* Cs4F3H in Pm-3m, no. 221, neutral vacancy on the cesium sublattice (V(Cs)) (next to 6 F), supercell size: 32 atoms: HSE06 calculated largest energy gap near the Fermi level 4.069 eV, calculated ε(lowest unoccupied) − ε(highest occupied) 0.000 eV, total spin magnetic moment of the cell 0.999 Bohr magnetons, largest single-site spin moment (m_max) 0.098 Bohr magnetons
* chalcopyrite CdGeAs2 in I-42d: CAM-B3LYP calculated largest energy gap near the Fermi level 2.446 eV, calculated ε(lowest unoccupied) − ε(highest occupied) 2.446 eV; vs observed: band gap = 0.53 eV
* Cs2H2Pd in I4/mmm, no. 139, neutral vacancy on the hydrogen sublattice (V(H)), supercell size: 25 atoms: PBEsol (remark: doubtful) calculated largest energy gap near the Fermi level 0.726 eV
* monoclinic Ga2S3: HISS calculated largest energy gap near the Fermi level 3.608 eV, calculated ε(lowest unoccupied) − ε(highest occupied) 3.608 eV; vs observed: band gap = 3.2 eV
* O3PbTi in P21/m, no. 11, neutral vacancy on the lead sublattice (V(Pb)), supercell size: 30 atoms: TPSSh calculated largest energy gap near the Fermi level 1.944 eV, calculated ε(lowest unoccupied) − ε(highest occupied) 1.944 eV
* F6GeHg in R-3, no. 148, neutral lithium interstitial (Li(i)), supercell size: 32 atoms: PBEsol calculated largest energy gap near the Fermi level 2.518 eV, calculated ε(lowest unoccupied) − ε(highest occupied) 0.000 eV
* chalcopyrite BCuSe2 in I-42d, no. 122: PBEsol calculated largest energy gap near the Fermi level 1.352 eV, calculated ε(lowest unoccupied) − ε(highest occupied) 1.352 eV
* CdGeRb2 in Cmcm, no. 63, tin dopant on a germanium site (Sn(Ge)), site fraction 1/8: HSE03 calculated largest energy gap near the Fermi level 0.431 eV, calculated ε(lowest unoccupied) − ε(highest occupied) 0.431 eV
* Sc3Al3N2O6 in C2/m, neutral N vacancy, 28-atom cell: MS0 calculated largest energy gap near the Fermi level 0.763 eV, calculated ε(lowest unoccupied) − ε(highest occupied) 0.280 eV
* C2Mg in P42/mnm, no. 136, bromine dopant on a magnesium site (Br(Mg)), site fraction 1/16: DD-RSH-CAM calculated largest energy gap near the Fermi level 2.485 eV, calculated ε(lowest unoccupied) − ε(highest occupied) 2.485 eV, total spin magnetic moment of the cell 1 Bohr magnetons, largest single-site spin moment (m_max) 0.344 Bohr magnetons
* Na5NpO6 in C2/m, no. 12, neutral vacancy on the oxygen sublattice (V(O)) (site 2 of 2), supercell size: 36 atoms: LDA+U (remark: doubtful) calculated largest energy gap near the Fermi level 1.381 eV
* BrInO4Sb2 in P4/mmm, no. 123, neutral hydrogen interstitial (H(i)), supercell size: 32 atoms: r²SCAN+D3(BJ) calculated largest energy gap near the Fermi level 1.442 eV, calculated ε(lowest unoccupied) − ε(highest occupied) 0.000 eV
* BiI6Na2Tl in R3, no. 146, neutral vacancy on the iodine sublattice (V(I)) (site 2 of 2), supercell size: 30 atoms: DD-r²SCANH calculated largest energy gap near the Fermi level 2.355 eV, calculated ε(lowest unoccupied) − ε(highest occupied) 2.355 eV, total spin magnetic moment of the cell 1 Bohr magnetons, largest single-site spin moment (m_max) 0.494 Bohr magnetons
* Br4KRb2Tl in P2/m, no. 10: optB88-vdW calculated largest energy gap near the Fermi level 3.750 eV, calculated ε(lowest unoccupied) − ε(highest occupied) 3.750 eV
* LaAgOSe in P4/nmm, neutral La vacancy, 32-atom cell: HSE06 calculated largest energy gap near the Fermi level 2.067 eV, calculated ε(lowest unoccupied) − ε(highest occupied) 0.000 eV
* GaInSe2 in R3m, no. 160: PBEsol+D3 calculated largest energy gap near the Fermi level 0.467 eV, calculated ε(lowest unoccupied) − ε(highest occupied) 0.467 eV